DFT results

Crystal & Case & Theory & Remark & Mean La ECoN & ⟨d_bond⟩ of La [angstrom] & Mean QTAIM charge of La [e] & Shortest interatomic distance between La and H [angstrom] & avg. bond-vector change (far from dopants) [angstrom] \\
\hline
free-standing (010) slab of polar orthorhombic (Pca21) ZrO₂ with 6 cation layers & polar axis c, 2×1 cell, bare, doped with 1 La for Zr and 1 interstitial H per 54 Å² cell, dopants in the outermost cation layer & r²SCAN+rVV10 & not checked against measurements & 5.0 & 2.386 & 2.18 & 3.23 & 0.01 \\